DFT results

HSE06 ΔSCF on r2SCAN geometries gives an O atom (neighbours Ga at 1.82 Å (which has 4 O), Zn at 1.92 Å (4 O), In at 2.05 Å (5 O)) in reduced-density amorphous InGaZnO4 (ρ = 4.75 g cm⁻³) (no defects, quench #3) (remark: not checked against measurements; a learned potential made the glass) an O 1s BE shift vs. mean O BE of the defect-free film of 0.00 eV.